formula & space group & case & method & longest As–neighbour distance in the first coordination sphere [angstrom] & volume change [%] \\
\hline
Zn4Ca3As4 & No. 71 & at 2.5 gigapascals & GGA-PBEsol & 2.977 & -3.586 \\